Q: What does r²SCAN give for Pr$_4$Ni$_3$C$_5$ in C2/m, #12?
A: The enthalpy of formation is -0.3 eV per atom.

Experimentally, Bi2Te3 (R-3m) has a formation enthalpy of -0.16 eV/atom (298 K).
Q: What does rev-vdW-DF2 give for rhombohedral Bi2Te3 in R-3m?
A: The enthalpy of formation is -0.2 eV per atom.